Calculated properties

We ran PBEsol on monoclinic Pt3CoSi4 (P21/m) and found that its density of states within about 0.4 eV of the Fermi energy is 0.251 states/eV per atom. We ran PW91 on tetragonal ZrGeTiSiS8 (I-4m2) (external pressure of 10 GPa) (remark: doubtful) and found that its density of states within about 0.4 eV of the Fermi energy is 0.367 states/eV per atom.